Calculated properties

Zr-Pd-Ag compound ZrPdAg (space group P6₃/mmc, No. 194) | r²SCAN | unscreened plasma frequency 4.70 eV | RMS Fermi velocity 4.94 ×10⁵ m/s | electrical resistivity times electron MFP 12.0 ×10⁻¹⁶ Ω m² | lowest free-carrier plasma energy 3.81 eV | ħω_p (max) 6.11 eV | ρλ along the most favorable axis 7.39 ×10⁻¹⁶ Ω m²
Pt-Cu compound Pt₂Cu (space group Pnma, No. 62) | r²SCAN | unscreened plasma frequency 5.25 eV | RMS Fermi velocity 4.54 ×10⁵ m/s | electrical resistivity times electron MFP 8.84 ×10⁻¹⁶ Ω m² | lowest free-carrier plasma energy 3.71 eV | ħω_p (max) 6.76 eV | ρλ along the most favorable axis 5.46 ×10⁻¹⁶ Ω m²
La₂CoRh₃As₄ (lanthanum cobalt rhodium arsenide) (space group P-4m2, No. 115) | r²SCAN | unscreened plasma frequency 2.17 eV | RMS Fermi velocity 2.88 ×10⁵ m/s | electrical resistivity times electron MFP 34.8 ×10⁻¹⁶ Ω m² | lowest free-carrier plasma energy 1.57 eV | ħω_p (max) 2.42 eV | ρλ along the most favorable axis 29.4 ×10⁻¹⁶ Ω m²
Ca₅Sb₃ (calcium antimonide) (space group P6₃/mcm, No. 193) | r²SCAN+rVV10 | unscreened plasma frequency 0.62 eV | RMS Fermi velocity 2.03 ×10⁵ m/s | electrical resistivity times electron MFP 290 ×10⁻¹⁶ Ω m² | lowest free-carrier plasma energy 0.42 eV | ħω_p (max) 0.89 eV | ρλ along the most favorable axis 143 ×10⁻¹⁶ Ω m²
Mg2CuGe2 (space group C2/m) | r²SCAN | unscreened plasma frequency 4.74 eV | RMS Fermi velocity 7.82 ×10⁵ m/s | electrical resistivity times electron MFP 18.1 ×10⁻¹⁶ Ω m² | lowest free-carrier plasma energy 3.83 eV | ħω_p (max) 5.47 eV | ρλ along the most favorable axis 14.2 ×10⁻¹⁶ Ω m²
La-Pd-Ga compound La₂Pd₅Ga (space group I4mm, No. 107) | r²SCAN | unscreened plasma frequency 2.85 eV | RMS Fermi velocity 4.94 ×10⁵ m/s | electrical resistivity times electron MFP 31.8 ×10⁻¹⁶ Ω m² | lowest free-carrier plasma energy 2.36 eV | ħω_p (max) 3.63 eV | ρλ along the most favorable axis 20.9 ×10⁻¹⁶ Ω m²
Ca2Cu15Ga2 (space group R-3m) | r²SCAN | unscreened plasma frequency 4.99 eV | RMS Fermi velocity 5.94 ×10⁵ m/s | electrical resistivity times electron MFP 12.4 ×10⁻¹⁶ Ω m² | lowest free-carrier plasma energy 4.97 eV | ħω_p (max) 5.03 eV | ρλ along the most favorable axis 12.3 ×10⁻¹⁶ Ω m²
Y-Pd-Ga compound Y₆Pd₂Ga (space group Immm, No. 71) | r²SCAN | unscreened plasma frequency 1.59 eV | RMS Fermi velocity 1.99 ×10⁵ m/s | electrical resistivity times electron MFP 42.1 ×10⁻¹⁶ Ω m² | lowest free-carrier plasma energy 1.40 eV | ħω_p (max) 1.81 eV | ρλ along the most favorable axis 33.7 ×10⁻¹⁶ Ω m²